Calculated properties

reaction MoCp2Cl2* → Mo(cyclo[CCHCHCHCH])CpCl2* + H* on Mo(110) / optB88-vdW//rev-vdW-DF2 (remark: the same calculation in rev-vdW-DF2 missed its lab check; it probably has a faster way to split; no saddle, as the path falls straight to the products; further bonds break past the saddle) / top of the proposed energy profile, referenced to the adsorbed reactant 0.01 eV / energy of the highest point on the proposed path relative to the gas-phase reactant -3.08 eV
In(OH)2(H2O)–PH2 + H2O (aqueous In–P cleavage, InP cluster model), 1 further explicit water, in pure water, hydrolysis / B3LYP-D4/C-PCM (remark: this method missed its lab check; the metal has fewer neighbors than in many solids, so may react far more easily than its film; the metal may hold too few waters; ωB97M-V's barriers on metals are below measured ones) / free energy rise between the two structures that determine the ωB97M-V barrier (25 °C) 84.5 kJ/mol
single gas-phase pair of neutral F and Xe atoms, lowest-lying state found, unrestricted orbitals / scalar-relativistic r²SCAN / number of excess majority-spin electrons at a distance of 0.5 Å 1 / number of excess majority-spin electrons at a distance of 0.6 Å 1 / number of excess majority-spin electrons at a distance of 0.7 Å 1 / number of excess majority-spin electrons at a distance of 0.8 Å 1 / number of excess majority-spin electrons at a distance of 0.9 Å 1 / number of excess majority-spin electrons at a distance of 1 Å 1
amorphous Al2O3 on amorphous InGaZnO4, Ga atom (bonded to 5 O at 1.86 to 2.02 Å; 0.9 Å into the amorphous InGaZnO4 from the interface) in a stack / HSE06 (remark: one small model of the interface) / q_IAO(Ga) in the ground state 1.11 e
InGaZnO4 in the amorphous phase, Zn atom (neighbours O at 1.94, 2.08 and 2.10 Å; H at 1.60 Å; nearest metal In at 2.88 Å; 1.6 Å from the defect) at interstitial H (charge -1; as H on metal; nearest metals Zn at 1.6 Å, In at 2.0 Å, Zn at 2.5 Å, Zn at 2.5 Å and Ga at 3.0 Å) / r2SCAN (remark: not checked against measurements; a learned potential made the glass; usually not the lowest form at this charge; without the cell's charged background, about 0.2 eV higher per unit of positive charge; with the core hole its sign may differ) / initial-state Zn 1s core-level binding energy shift relative to the Zn average in the defect-free film 0.70 eV / Zn 1s BE shift (initial state only, same atom, defective minus pristine) -0.01 eV
quartz (O2Si) (P3221), F interstitial next to the F interstitial, charge -1, spin 1/2, about C1 symmetry, nucleus: F with 1 Si at 1.70 Å, part of the defect, 2.46 Å from the atom with the most spin / r²SCAN on HSE06 geometries (remark: this charge is never the stable one; HSE06, which gave the structure, may spread the hole too far; in a test radical the isotropic part was over 25% off the all-electron value) / isotropic ¹⁹F hyperfine coupling constant -18.8 MHz / ¹⁹F dipolar hyperfine coupling T (A∥ = A_iso + 2T) 10.7 MHz
gaseous Pt(MeCp), name: (methylcyclopentadienyl)platinum / PBE0-D3(BJ)//ωB97X-D3(BJ) / adiabatic ionization energy 6.86 eV
diamond cubic Si (Fd-3m), interstitial Mn, charge 0, spin 3/2, about C3v symmetry, nucleus: Si with 4 Si at 2.34 to 2.42 Å and 1 Mn at 2.43 Å, 2.43 Å from the atom with the most spin, mean of 3 alike / HSE06 (remark: the isotropic part lacks core polarization) / Fermi-contact hyperfine coupling a for silicon-29 24.6 MHz / ²⁹Si dipolar hyperfine coupling T (A∥ = a_iso + 2T) 1.98 MHz
amorphous TiO2 with 4.1×10¹⁴ OH/cm², reaction O-H* + Hf(OiPr)4 → O-Hf(OiPr)3* + iPrOH (Hf(OiPr)4 = tetraisopropoxohafnium), cell footprint 1.46 nm² / optB88-vdW//r²SCAN+rVV10 (remark: not checked against measurements; includes a surface proton's move; one patch of a glass that a learned potential made; the path is probably at a poor site) / final-state energy with products adsorbed, relative to reactants at infinite separation -2.46 eV / E(separated products) − E(separated reactants) -1.40 eV / ΔE, separated reactants → separated products, annealed surface -1.94 eV / desorption energy of the gaseous by-product 1.06 eV
reaction Ta(N(CH3)2)(NH2)* → Ta(N(CH3)2)(NH)* + H* on N-terminated ε-TaN(10-11) / optB88-vdW//rev-vdW-DF2 (remark: the same calculation in rev-vdW-DF2 missed its lab check) / ETS − EIS, with the adsorbed reactant as initial state 0.92 eV
amorphous ternary oxide containing indium and zinc in a mole ratio of 1 to 5, Zn atom (bonded to 4 O; 3.35 Å from the defect) at an O vacancy (charge 0; the missing O was bonded to 1 In and 3 Zn; nearest metals Zn at 1.6 Å, Zn at 1.7 Å, In at 2.2 Å, Zn at 2.6 Å and Zn at 3.1 Å) / HSE06 on r²SCAN geometries (remark: such values missed their lab check; a learned potential made the glass) / zinc-67 quadrupolar coupling C_Q 24.6 MHz
o-Hf0.5Zr0.5O2 (Pca2₁, polar), (001) epitaxial film, biaxial strain of +1%, alloy modelled by one Hf16Zr16O64 SQS, spatially uniform switching by oxygen transit through the metal planes, via Pbcm / LDA (remark: not checked against measurements) / activation barrier for ferroelectric switching 146.4 meV per formula unit / ferroelectric polarization Ps along c, half of the total reversal 2P_s 67.3 μC/cm²
gaseous GaH3(NH3) / PBE0-D3(BJ) / d(Ga-H), centre to ligand 1.566 Å / d(Ga-N), centre to ligand 2.151 Å / intrinsic atomic orbital (IAO) charge of the central Ga atom 0.30 e / net Bader charge on the Ga center 1.20 e
gas-phase dissociation SnH(vinyl) → Sn(vinyl) + H / r²SCAN-D4//ωB97X-D3(BJ) (remark: not checked against measurements) / bond dissociation energy D_0 2.55 eV
polar orthorhombic HfO2 doped with 6.25% Sc (cation-site basis) with both compensating (1.56%) and uncompensated (3.12%) vacancies on the O sites, σ = 0, single SQS configuration, Hf30Sc2O61 / PBEsol (remark: not checked against measurements) / B_VRH 208 GPa / shear modulus G (VRH) 102 GPa
grain-boundary Cl in fcc Rh, S11 (113)[1-10] symmetric tilt boundary, one solute per 0.84 nm² of boundary area / PBEsol (remark: only its sign in r2SCAN was checked against measurements) / ΔW_sep per solute atom (Rice-Wang), as-cleaved solute site, negative for embrittlement -3.94 eV